compound & space group & case & method & remark & result \\
\hline
wurtzite AlN & P6$_3$mc & P atom occupying an Al lattice site (PAl), in its lowest form at each charge & r2SCAN & not checked against measurements & V$_{rel}$ (q = +2, E$_F$ = VBM) -3.9 Å^3; relaxation volume at charge +2, Fermi level at the bottom of the conduction band 9.6 Å^3; gradient of formation energy against tensile biaxial strain, (001) plane, charge +2, p-type limit (E$_F$ at VBM) 285 meV/%; dE_f/dε (uniaxial stress ∥ [100], tensile ε > 0, q = +2, E$_F$ = E$_{VBM}$) 102 meV/% \\
CoSi & P2$_1$3 & C hopping between interstitial positions, at the highest saddle for diffusion in three dimensions, C next to 2 Co and 2 Si & r2SCAN & rough, from a coarse k-mesh & Ω$_{rel}$ 11.2 Å^3 \\
CMo$_2$ & Pbcn & Mo diffusion via vacancies, self-diffusion, axes a < c < b & r2SCAN & - & defect relaxation volume in the ground state -4.2 Å^3; saddle-point relaxation volume -2.7 Å^3 \\
Si2N2O & Cmc21 & interstitial La, in the lowest form on its migration path & r2SCAN & not checked against measurements & V$_{rel}$ (q = +3, E$_F$ = VBM) 6.8 Å^3; relaxation volume at charge +3, Fermi level at the bottom of the conduction band 38.7 Å^3 \\
Al$_3$Ni & Pnma & vacant Ni site (VNi) & r2SCAN & - & Ω$_{rel}$ (supercell size: 128 sites) -3.9 Å^3 \\
zircon-type HfO$_4$Si & - & H-P pair (H$_{\mathrm{i}}$–P$_{\mathrm{Si}}$), in its lowest form at each charge & HSE06 & not checked against measurements & V$_{rel}$ (q = -2, E$_F$ = VBM) 7.5 Å^3; relaxation volume at charge -2, Fermi level at the bottom of the conduction band -0.4 Å^3; gradient of formation energy against tensile biaxial strain, (001) plane, charge -2, p-type limit (E$_F$ at VBM) -4 meV/%; lowest slope of formation energy vs. tensile strain among defect orientations, uniaxial stress along [100], charge -2, Fermi level at the valence band maximum -15 meV/%; max ∂E$_{form}$/∂ε for [100] uniaxial stress, tension positive, maximum taken over orientations, charge state q = -2, ε$_F$ = VBM 11 meV/% \\
cubic O$_3$Sc$_2$ & Ia$\bar{3}$ & vacancy-F pair (VO–FO), in its lowest form at each charge & r2SCAN & not checked against measurements & V$_{rel}$ (q = -1, E$_F$ = VBM) 5.7 Å^3; relaxation volume at charge -1, Fermi level at the bottom of the conduction band 4.3 Å^3; minimum dE_f/dε over defect orientations for biaxial tensile strain in the (001) plane, q = -1, E$_F$ at the VBM -77 meV/%; maximum dE_f/dε over defect orientations for biaxial tensile strain in the (001) plane, q = -1, E$_F$ at the VBM -66 meV/%; lowest slope of formation energy vs. tensile strain among defect orientations, uniaxial stress along [110], charge -1, Fermi level at the valence band maximum -56 meV/%; max ∂E$_{form}$/∂ε for [110] uniaxial stress, tension positive, maximum taken over orientations, charge state q = -1, ε$_F$ = VBM -3 meV/% \\
Si-I & - & Cu-In pair (Cu$_{\mathrm{i}}$–In$_{\mathrm{Si}}$), in its lowest form at each charge & DD-r2SCAN & - & Ω$_{rel}$ at q = 0 16.5 Å^3; min. slope of formation energy vs. (001) biaxial tensile strain across orientational variants of the defect, charge 0 -133 meV/%; biaxial strain coefficient of the defect formation energy ((001) plane, tensile positive), highest value over all orientations, charge state 0 -122 meV/%; strain derivative of the defect formation energy for uniaxial stress along [110] (tensile strain positive), charge state 0, minimum over defect orientations -62 meV/%; strain derivative of the defect formation energy for uniaxial stress along [110] (tensile strain positive), charge state 0, maximum over defect orientations -53 meV/% \\
AlNi & Pm$\bar{3}$m & Ti atom occupying an Al lattice site (TiAl) & r2SCAN & - & Ω$_{rel}$ (supercell size: 216 sites) 3.6 Å^3; d$_{min}$(defect–Ni) 2.48 angstrom; Bader charge of the Ti defect atom 1.41 e \\
HfZrO4 & Pc & interstitial Al, an ordered alloy, in the lowest form on its migration path & HSE06 & a rival form or path lies close; not checked against measurements & V$_{rel}$ (q = +3, E$_F$ = VBM) 18.0 Å^3; relaxation volume at charge +3, Fermi level at the bottom of the conduction band 23.2 Å^3 \\
khatyrkite (Al$_2$Cu) & - & Zr atom occupying a Cu lattice site (ZrCu) & RPBE & not checked against measurements & Ω$_{rel}$ 19.7 Å^3; dE_f/dε for biaxial strain in the (001) plane, tension positive -6 meV/%; strain coefficient of the formation energy for uniaxial stress along [100], tension positive -2 meV/% \\
Mo & Im$\bar{3}$m & substitutional vanadium & r2SCAN & - & Ω$_{rel}$ (supercell size: 216 sites) -2.5 Å^3; d$_{min}$(defect–Mo) 2.71 angstrom; Bader charge of the V defect atom 0.75 e \\
wurtzite GaN & - & Re atom occupying a Ga lattice site (ReGa), in its lowest form at each charge & HSEsol & not checked against measurements & V$_{rel}$ (q = +1, E$_F$ = VBM) 4.0 Å^3; relaxation volume at charge +1, Fermi level at the bottom of the conduction band 9.9 Å^3; gradient of formation energy against tensile biaxial strain, (001) plane, charge +1, p-type limit (E$_F$ at VBM) -150 meV/%; lowest slope of formation energy vs. tensile strain among defect orientations, uniaxial stress along [100], charge +1, Fermi level at the valence band maximum -60 meV/%; max ∂E$_{form}$/∂ε for [100] uniaxial stress, tension positive, maximum taken over orientations, charge state q = +1, ε$_F$ = VBM -45 meV/% \\
cubic O$_3$Y$_2$ & - & Sn atom occupying an Y lattice site (SnY), in its lowest form at each charge & HSE06 & not checked against measurements & V$_{rel}$ (q = -1, E$_F$ = VBM) 7.9 Å^3; relaxation volume at charge -1, Fermi level at the bottom of the conduction band 3.3 Å^3; gradient of formation energy against tensile biaxial strain, (001) plane, charge -1, p-type limit (E$_F$ at VBM) -75 meV/%; lowest slope of formation energy vs. tensile strain among defect orientations, uniaxial stress along [110], charge -1, Fermi level at the valence band maximum -34 meV/%; max ∂E$_{form}$/∂ε for [110] uniaxial stress, tension positive, maximum taken over orientations, charge state q = -1, ε$_F$ = VBM -27 meV/% \\
m-HfO$_2$ & - & N atom occupying an O lattice site (NO), in its lowest form at each charge & DD-r2SCAN & not checked against measurements & V$_{rel}$ (q = +2, E$_F$ = VBM) 2.5 Å^3; relaxation volume at charge +2, Fermi level at the bottom of the conduction band 5.0 Å^3 \\
zinc blende GaP & - & Cl atom occupying a P lattice site (ClP), in its lowest form at each charge & HSE06 & not checked against measurements & Ω$_{rel}$ at q = 0 4.9 Å^3; min. slope of formation energy vs. (001) biaxial tensile strain across orientational variants of the defect, charge 0 -103 meV/%; biaxial strain coefficient of the defect formation energy ((001) plane, tensile positive), highest value over all orientations, charge state 0 113 meV/%; strain derivative of the defect formation energy for uniaxial stress along [110] (tensile strain positive), charge state 0, minimum over defect orientations -50 meV/%; strain derivative of the defect formation energy for uniaxial stress along [110] (tensile strain positive), charge state 0, maximum over defect orientations 123 meV/% \\